At the vdW-DF level, Ti2V2CN3 in R-3m shows a density of states within about 0.4 eV of the Fermi level of 0.605 states/eV per atom. According to DFT-r2SCAN, Cd4SSe2Te in I-42m has a calculated band gap of 1.09 eV. At the DFT-r2SCAN level, AgCu4In in F-43m shows a lattice constant a of 6.968 Å. At the DFT-HSE06 level, a (100)-oriented surface of RbNa2TaSe4 in I-42m (15.1 Å slab) shows a mean distance to the nearest neighbour of 2.653 Å, a distance between the film's outermost nuclei of 14.34 Å and a shortest distance between two atoms of 2.364 Å. At the DFT-r2SCAN level, P substituting for C in Nb4ZnAlC2 in P-6m2 (1 in 8) shows a lattice constant a of 3.170 Å, a lattice constant c of 13.74 Å, a mean distance from the doped site to its 6 nearest neighbours of 2.329 Å and a change in volume per atom of 2.438 %. At the DFT-r2SCAN level, Ru3Ir2Co in P-3m1 shows a volume of 13.4 Å³/atom. At the vdW-DF-C09 level, a neutral oxygen-site vacancy (3-fold site) in lithium iron phosphate in Cmcm (28-atom supercell) (remark: doubtful) shows a calculated widest gap near the Fermi level of 0.294 eV. At the DFT-HSE06 level, Zn5Se2Te3 in Imm2 shows a volume of 26.6 Å³/atom.